{"compound": "marcasite-type RuP2", "space_group": "Pnnm", "system": "temperature: 600, bands: hse06, doping: 21", "method": "Boltzmann transport at a constant relaxation time (r²SCAN's bands fitted to HSE06's, with spin-orbit coupling)", "Seebeck coefficient with 10²¹ holes per cm³ at 600 K from the bands alone [μV/K]": 92, "conductivity mass with 10²¹ holes per cm³ at 600 K [mₑ]": 0.46, "complexity factor with 10²¹ holes per cm³ at 600 K": 6.6, "peak power factor with holes at 600 K for 10 fs [μW/(cm K²)]": 48.7, "peak power factor with holes at 600 K for 10 fs along the best axis [μW/(cm K²)]": 84.0, "ratio of the best axis's peak power factor with holes at 600 K to the worst axis's at that doping": 2.6}
{"compound": "Li3P", "space_group": "Fm-3m", "system": "temperature: 600, bands: hse06, doping: 21", "method": "Boltzmann transport at a constant relaxation time (r²SCAN's bands fitted to HSE06's, with spin-orbit coupling)", "Seebeck coefficient with 10²¹ holes per cm³ at 600 K from the bands alone [μV/K]": 118, "conductivity mass with 10²¹ holes per cm³ at 600 K [mₑ]": 0.59, "complexity factor with 10²¹ holes per cm³ at 600 K": 7.3, "peak power factor with holes at 600 K for 10 fs [μW/(cm K²)]": 70.8, "peak power factor with holes at 600 K for 10 fs along the best axis [μW/(cm K²)]": 70.8, "ratio of the best axis's peak power factor with holes at 600 K to the worst axis's at that doping": 1.0}